Simulation summary

When the europium zinc germanide EuZn$_2$Ge$_2$ [No. 139] is calculated with HSE06, the calculated band gap is 0.00 eV.